At the LDA (VWN) level, a slab cut parallel to the (101) plane of HfO2 (about 9 Å thick, with Se for the outermost O) shows a theoretical VBM–CBM gap of 1.22 eV.